Simulation summary

SrY4Ag5 (P4/mmm) was studied in WC, where its ΔH_f equals -0.34 eV atom⁻¹.
Cs2TiF2Br2Cl2 (Fmmm) was studied in HSE06 hybrid DFT, where its ΔH_f equals -2.37 eV atom⁻¹.